Calculated properties

V3GaO8 (Cm), Ti atom occupying a vanadium lattice site (site 1 of 3), 11.1% Ti doping by PBEsol => net spin moment of the cell 5 μB, largest spin moment on one atom 0.735 μB
zinc blende GaP (F-43m), Co atom occupying a Ga lattice site, substitution level 1/27 by PBEsol (remark: doubtful) => net spin moment of the cell 0.250 μB, largest spin moment on one atom 0.149 μB
LaSF (P6_3/mmc), neutral vacancy on the S sublattice, 24-atom simulation cell by WC => net spin moment of the cell 0.001 μB, largest spin moment on one atom 0.000 μB
SrCuMnSe3 (P2_1/m), neutral vacancy on the Sr sublattice, 24-atom simulation cell by HSE06 => net spin moment of the cell 14.02 μB, largest spin moment on one atom 4.280 μB
BaNiO3 (P6_3mc), Zr atom occupying a Ba lattice site, substitution level 1/6 by BLYP => net spin moment of the cell 2.001 μB, largest spin moment on one atom 0.520 μB
CuAl2-type FeGe2, Zr atom occupying a Fe lattice site, substitution level 1/8 by PBEsol (remark: doubtful) => net spin moment of the cell 8.221 μB
CaBi2TiO6 (R3), Sn atom occupying a Bi lattice site (3-fold site), substitution level 1/6 by TASK => net spin moment of the cell 1 μB, largest spin moment on one atom 0.401 μB
CaO (P63/mmc), P substituting for O, 1 in 16 by LDA => net spin moment of the cell 1 μB, largest spin moment on one atom 0.741 μB
Ba2OsInO6 (Fm-3m), La atom occupying a Ba lattice site, substitution level 1/8 by r²SCAN+rVV10 (remark: not the ground state) => net spin moment of the cell 11 μB, largest spin moment on one atom 1.502 μB
NaBaBO3 (C2/m), neutral vacancy on the Ba sublattice, 48-atom simulation cell by r²SCAN+D3(BJ)-ATM => net spin moment of the cell 2 μB, largest spin moment on one atom 0.153 μB
NaMnGe2O6 (C2/c), N substituting for O (4-fold site), 4.17% N by r²SCAN+rVV10 => net spin moment of the cell 15 μB, largest spin moment on one atom 3.482 μB
Rb2NaMnF6 (I4/mmm), Zn substituting for Mn, 1 in 4 by DD-RSH-CAM => net spin moment of the cell 11 μB, largest spin moment on one atom 3.565 μB
ScAsS3 (Pnma), Sn atom occupying an As lattice site, substitution level 1/8 by r²SCAN+D3(BJ) => net spin moment of the cell 1 μB, largest spin moment on one atom 0.195 μB
RuRhCo (P3m1), Zn substituting for Rh, 1 in 9 by r2SCAN (remark: doubtful) => net spin moment of the cell 21.02 μB
BaSrTa2O7 (Immm), F atom occupying an O lattice site (site 4 of 5), substitution level 1/28 by r2SCAN (remark: doubtful: the moment doesn't fit the electron count, so bands are partly filled on this k-mesh) => net spin moment of the cell 0.556 μB, largest spin moment on one atom 0.073 μB
Co3GaGe2 (P6/mmm), neutral vacancy on the Ge sublattice, 36-atom simulation cell by LDA (remark: doubtful) => net spin moment of the cell 6.164 μB